First-principles data

compound  space group  case  theory  remark  result
Al4CuRu  P21/m  ε_[001] = +1.5%, uniaxial  DFT (PBEsol)  -  V/N 16.0 Å^3/atom
GePN3  Amm2  -  PBE+D3(BJ)  -  V/N 11.9 Å^3/atom
ZrSiO4  I41md  -  HSE06@PBE  -  calculated minimum direct energy gap 5.091 eV
ordered Sn0.2Si0.8C  I-4  -  PBE+D3(BJ)  doubtful  effective mass of electrons 0.31 m0
beta-GaSe  P63/mmc  +1.2% biaxial strain in the (0001) plane  PBE+D3(BJ)  -  (0001) out-of-plane strain -0.670 %
GeHf2O6  C2  -  HSE06@PBE  -  calculated bandgap energy 6.03 eV
Hf2NbO6  P-3m1  -  DFT (PBEsol)  -  lowest optical phonon frequency at Γ (imaginary shown as negative) 85.49 1/cm
cesium strontium iodide  P1  -  revPBE+D3(BJ)  doubtful  orientationally averaged effective hole mass (harmonic average) 1.611 m0
ordered W0.25Mo0.75Te2  P-6m2  (0001) biaxial strain, ε = -1.2%  rev-vdW-DF2  -  (0001) out-of-plane strain 0.629 %
Cs2O3Pb  Cmc21  -  DFT (PBE)  -  maximum distance from O to its first-shell neighbors 2.226 Å
CoCu  P63/mmc  -  DFT (PBEsol)  -  lowest optical phonon frequency at Γ (imaginary shown as negative) 90.88 1/cm
WMo5  P2/m  -1.5% uniaxial strain along [100], other dimensions held  DFT (PBE)  -  near-Fermi-level density of states (DOS, window half-width ≈ 0.2 eV) 0.585 states/eV per atom
PbSnTe2  P4/mmm  -  PET-OMat-S (machine-learned potential)  -  heat of formation -0.35 eV atom⁻¹
GeO6Si2  C222  (001) biaxial strain, ε = -2.4%  DFT (PBEsol)  -  length of lattice vector a 5.020 Å; cell parameter along the b axis 8.828 Å; cell length c 5.832 Å; mass density 2.889 g/cm3; average nearest-neighbour interatomic distance 1.625 Å; shortest Si–neighbor distance in the first coordination shell 1.608 Å
KMnAs  P4/nmm  on the lattice of KMnSb  DFT (PBEsol)  -  net spin moment 0.00 μB/atom
cubic PTO  Pm-3m  -  revPBE  -  calculated bandgap energy 1.66 eV
Al3As8B5  Cm  -  r2SCAN meta-GGA  -  length of lattice vector a 12.71 Å; cell parameter along the b axis 3.581 Å; cell length c 12.22 Å; mass density 4.384 g/cm3; average nearest-neighbour interatomic distance 2.069 Å; β (conventional cell) 91.44 deg
Ga3Al3NP5  Cm  -  DFT (PBE)  -  length of lattice vector a 14.01 Å; cell parameter along the b axis 3.787 Å; cell length c 8.995 Å; mass density 3.322 g/cm3; average nearest-neighbour interatomic distance 2.233 Å; β (conventional cell) 105.9 deg
MgCdPI  P3m1  -0.5% biaxial strain in the (0001) plane  PBE+D3(BJ)  -  lowest optical phonon frequency at Γ (imaginary shown as negative) 32.46 1/cm
Hf3W3Zr2C4  P3m1  -  DFT (PBEsol)  -  length of lattice vector a 3.143 Å; cell length c 20.36 Å; mass density 12.56 g/cm3; average nearest-neighbour interatomic distance 2.338 Å; shortest Hf–neighbor distance in the first coordination shell 2.200 Å; maximum distance from Hf to its first-shell neighbors 2.252 Å
CGe4Si3Sn2  R3m  (0001) biaxial strain, ε = +3%  DFT (PBEsol)  -  V/N 22.7 Å^3/atom
TiW  P21/m  (001) biaxial strain, ε = +1%  r2SCAN meta-GGA  -  lowest optical phonon frequency at Γ (imaginary shown as negative) 134.2 1/cm
HfO4Sn  P21/m  (010) biaxial strain, ε = +1%  DFT (PBEsol)  -  length of lattice vector a 5.491 Å; cell parameter along the b axis 3.419 Å; cell length c 7.604 Å; mass density 8.568 g/cm3; average nearest-neighbour interatomic distance 2.038 Å; shortest Hf–neighbor distance in the first coordination shell 2.006 Å
ZnTiCo6C2  P4/mmm  -  DFT (PBEsol)  -  bulk modulus B_0 257 GPa